First-principles data

* Ni2InSn (Pmm2), neutral nickel-on-tin antisite (site 2 of 3), cell size N_atoms = 24: HSE06 hybrid DFT density of states within about 0.4 eV of the Fermi energy 0.245 states/eV per atom, spin polarization P close to the Fermi level 7.44 %, total spin moment per cell 4.333 Bohr magnetons, maximum site-projected spin moment 1.493 Bohr magnetons